Computed values

VTi₃O₈ (P4̄m2), +3% [001] uniaxial strain by PBE (remark: doubtful: the average over energy may be far from the value at the Fermi level itself, and can even change the other way) => density of states N(E) averaged over approximately EF ± 0.4 eV 0.239 states/eV per atom, spin polarization around the Fermi energy 90.42 %
Al₈CuAg₆Pt (Pmmm) by LDA => density of states N(E) averaged over approximately EF ± 0.4 eV 0.342 states/eV per atom
WTe2 (Pmn21), +2% uniaxial strain along [010], other dimensions held by PBE => density of states N(E) averaged over approximately EF ± 0.4 eV 0.307 states/eV per atom
Mo₂WNbS₈ (P3m1) by PBE+D3(BJ) (remark: doubtful) => density of states N(E) averaged over approximately EF ± 0.4 eV 0.187 states/eV per atom
VTaCN (P31m), -0.75% [112̄0] uniaxial strain by PBEsol => density of states N(E) averaged over approximately EF ± 0.4 eV 0.603 states/eV per atom, strain energy per atom 0.903 meV atom⁻¹, applied uniaxial stress (σ > 0 for tension) -3.752 GPa
NbSeS (P-3m1) by LDA => density of states N(E) averaged over approximately EF ± 0.4 eV 0.728 states/eV per atom
TaCuAl10 (R-3) by revTPSS => density of states N(E) averaged over approximately EF ± 0.4 eV 0.426 states/eV per atom
Hf₅C₅O₂ (C2/m), at the lattice parameters of Hf₅N₅O₂ by PBE => density of states N(E) averaged over approximately EF ± 0.4 eV 0.219 states/eV per atom
W₂Ta₂S₅Se₃ (Cm) by PBE+D3(BJ) => density of states N(E) averaged over approximately EF ± 0.4 eV 0.407 states/eV per atom
PdN₆H₁₂O₄ (C2/m), at the lattice parameters of NiN₆H₁₂O₄ by LDA (remark: doubtful: the cells may be in different spin or electronic states, so their differences needn't come from the stated change) => density of states N(E) averaged over approximately EF ± 0.4 eV 0.243 states/eV per atom
VNb₄AlN₆ (P3m1) by PBE => density of states N(E) averaged over approximately EF ± 0.4 eV 0.495 states/eV per atom
Zr₂CN (P4/mmm), +1.2% [110]/[001] shear strain by r2SCAN => density of states N(E) averaged over approximately EF ± 0.4 eV 0.247 states/eV per atom, strain energy per atom 0.989 meV atom⁻¹, shear stress 1.990 GPa
WNb3Se7Te (P3m1), +1.5% biaxial strain in the (0001) plane, other dimensions held by PBE+D3(BJ) (remark: doubtful) => density of states N(E) averaged over approximately EF ± 0.4 eV 0.590 states/eV per atom
MoTiN (I4̄m2) by r2SCAN => density of states N(E) averaged over approximately EF ± 0.4 eV 0.553 states/eV per atom
Nb3AlC2 (P63/mmc) by PBE+SOC => density of states N(E) averaged over approximately EF ± 0.4 eV 0.290 states/eV per atom
Pt₂SeTe₃ (C2/m) by WC => density of states N(E) averaged over approximately EF ± 0.4 eV 0.344 states/eV per atom
FeGe₂ (iron digermanide) (Fmmm), under 20 GPa by r²SCAN+rVV10 => density of states N(E) averaged over approximately EF ± 0.4 eV 0.274 states/eV per atom, max. atomic spin moment ms 1.516 Bohr magnetons; vs experiment: FeGe2 (I4/mcm) at ambient pressure: ordered moment 1 μB (for Fe, 4.2 K, approximate)
PtCo₅Fe₆ (Pmmm) by rSCAN => density of states N(E) averaged over approximately EF ± 0.4 eV 0.631 states/eV per atom, spin polarization around the Fermi energy -59.45 %, max. atomic spin moment ms 3.044 Bohr magnetons
Rh₃La₄ (I4̄3d), +1.5% biaxial strain in (110), no Poisson relaxation by PBE => density of states N(E) averaged over approximately EF ± 0.4 eV 0.591 states/eV per atom, strain energy per atom 4.263 meV atom⁻¹, average in-plane stress (σxx + σyy)/2 (tensile > 0) 1.811 GPa
Pt₂SSe₃ (P2/m) by LDA => density of states N(E) averaged over approximately EF ± 0.4 eV 0.285 states/eV per atom
BaMoP2O8 (C2/m), -2% uniaxial strain along [001] by LDA (remark: doubtful) => density of states N(E) averaged over approximately EF ± 0.4 eV 0.255 states/eV per atom, spin polarization around the Fermi energy 87.04 %
AlMn₃C (Pm3̄m), spin-restricted by PBEsol => density of states N(E) averaged over approximately EF ± 0.4 eV 1.552 states/eV per atom
Cu₃NbLi₄O₈ (C2/m), +3% biaxial strain parallel to (001) by PBEsol (remark: doubtful) => density of states N(E) averaged over approximately EF ± 0.4 eV 0.307 states/eV per atom, max. atomic spin moment ms 0.738 Bohr magnetons, strain energy per atom 11.30 meV atom⁻¹
NiPd₄Ti₃Si₈ (Pm) by LAK => density of states N(E) averaged over approximately EF ± 0.4 eV 0.377 states/eV per atom
Mo₃Ti₃C₅ (Cm) by PBE => density of states N(E) averaged over approximately EF ± 0.4 eV 0.397 states/eV per atom
ReMo₃S₄Se₄ (P3m1), -2.25% biaxial strain parallel to (0001) by vdW-DF2 => density of states N(E) averaged over approximately EF ± 0.4 eV 0.251 states/eV per atom, spin polarization around the Fermi energy 7.41 %, max. atomic spin moment ms 0.183 Bohr magnetons
FeCl2 (C2/m), on the lattice of MnCl2 by PBE+D2 (remark: doubtful) => density of states N(E) averaged over approximately EF ± 0.4 eV 0.954 states/eV per atom
thiospinel Ti₂CuS₄, -1% biaxial strain parallel to (001) by GFN1-xTB (tight binding) => density of states N(E) averaged over approximately EF ± 0.4 eV 1.007 states/eV per atom, strain energy per atom 1.045 meV atom⁻¹, average in-plane stress (σxx + σyy)/2 (tensile > 0) -1.053 GPa
Mo₃SnTe₈ (Pm) by vdW-DF-cx => density of states N(E) averaged over approximately EF ± 0.4 eV 0.530 states/eV per atom
CuAgAs₂S₂ (Pmn2₁), -1% [100] uniaxial strain by PBEsol => density of states N(E) averaged over approximately EF ± 0.4 eV 0.089 states/eV per atom, strain energy per atom 0.376 meV atom⁻¹, applied uniaxial stress (σ > 0 for tension) -0.559 GPa
CoPdNi2Si8 (Cm) by PBEsol => density of states N(E) averaged over approximately EF ± 0.4 eV 0.221 states/eV per atom
Al₃Ga₄N₄As₃ (Cm) by PBEsol => density of states N(E) averaged over approximately EF ± 0.4 eV 0.069 states/eV per atom